Calculations on the post-reaction complex for the gas-phase ligand metathesis InF3 + AlCl3 → InClF2 + AlCl2F (spin multiplicity 1) with ωB97M-V//ωB97X-D3(BJ) (remark: not checked against measurements) yield a H − H(separated reactants) at 298 K of -295.9 kJ/mol.